First-principles data

## polar o-phase (Pca21) ZrO₂ (101) film with 8 layers of metal ions and vacuum on both sides, polar along c, peroxide formed by adding 1 O to each face of the 37 Å² cell
r2SCAN+rVV10 results
remark: not checked against measurements; it may have no barrier to the lower form; only metastable
interlayer separation Δz between cation planes 7 and 8 (plane 1 at the positive polar surface): 1.620 Å

## a free-standing (10-10) film of 8 cation layers cut from hexagonal (P-3m1) La2O3, indexed on a 3.9 × 3.9 × 6.1 Å cell, bare
r2SCAN+rVV10 results
remark: not checked against measurements
interplanar spacing of cation planes 7 and 8, indexed from the surface with the higher vacuum energy level: 3.347 Å